First-principles data

formula, symmetry, case, theory, volume per atom [Å3/atom]
tetragonal ZnRu2V, P4/mmm, pressurized to 12 GPa, r²SCAN+SOC, 12.7